DFT results

We ran r2SCAN+rVV10 on the band of the Hf-N stretch of N bonded to two C and Hf (mixed with the rock of CH3 bonded to C; the higher in wavenumber of 2 such; one mode per cell) at the reacting site before the step O-H* + (O)2Hf(NEtMe)2* → (O)3Hf(NEtMe)* + HNEtMe (earlier: Hf(NEtMe)4 binds at O-H and loses NEtMe as HNEtMe, then the grafted group loses NEtMe as HNEtMe to another O-H) on SiO2 (amorphous, surface OH: 4.1 nm⁻²) (1.5 nm² cell) (remark: such values missed their lab check in r2SCAN+rVV10; one small patch, and a learned potential made the glass) and found that its vibrational frequency in the harmonic approximation is 582 1/cm and its harmonic wavenumber with deuterium substituted for hydrogen is 506 1/cm.